compound	space group	functional	result
monoclinic Ca5As8	C2/m	r²SCAN+rVV10	average net Bader charge per Ca atom 1.44 e; average net Bader charge per As atom -0.90 e
monoclinic V4W4Mo5	C2/m	r²SCAN	average net Bader charge per V atom 0.61 e; average net Bader charge per W atom -0.45 e; average net Bader charge per Mo atom -0.13 e
cubic ThAs	Fm-3m	r²SCAN+rVV10	average net Bader charge per Th atom 1.83 e; average net Bader charge per As atom -1.83 e
Nb6NiRh	Pm-3	r²SCAN	average net Bader charge per Nb atom 0.50 e; average net Bader charge per Ni atom -1.18 e; average net Bader charge per Rh atom -1.81 e
tetragonal Sc2HfPt2	P4/mbm	r²SCAN	average net Bader charge per Sc atom 1.63 e; average net Bader charge per Hf atom 0.99 e; average net Bader charge per Pt atom -2.12 e
rhombohedral BaGeF6	R-3m	r²SCAN	average net Bader charge per Ba atom 1.79 e; average net Bader charge per Ge atom 2.80 e; average net Bader charge per F atom -0.77 e
monoclinic Rb2LaNpSe4	P2/m	r²SCAN+rVV10	average net Bader charge per Rb atom 0.79 e; average net Bader charge per La atom 1.85 e; average net Bader charge per Np atom 1.81 e; average net Bader charge per Se atom -1.31 e
monoclinic Sr2AgZn	P21/m	r²SCAN	average net Bader charge per Sr atom 1.25 e; average net Bader charge per Ag atom -1.42 e; average net Bader charge per Zn atom -1.07 e